DFT results

excess Mo atom in non-crystalline SiO2, charge +1 e, most stable site in each amorphous cell, cell-averaged by r2SCAN (remark: this method missed its lab check; a learned potential made the glass) → distance from Mo to its nearest atom 2.07 Å
excess Mo atom in non-crystalline Al2O3, charge 0 e, most stable site in each amorphous cell, cell-averaged by r2SCAN (remark: this method missed its lab check; a learned potential made the glass) → distance from Mo to its nearest atom 2.08 Å
excess Mo atom in non-crystalline GeSe2, charge 0 e, most stable site in each amorphous cell, cell-averaged by r2SCAN (remark: this method missed its lab check; a learned potential made the glass; the guest binds to a flaw of the glass in some cells) → distance from Mo to its nearest atom 2.32 Å
excess Mo atom in non-crystalline Zr2Al2O7, charge +5 e, most stable site in each amorphous cell, cell-averaged by r2SCAN (remark: this method missed its lab check; a learned potential made the glass) → distance from Mo to its nearest atom 1.81 Å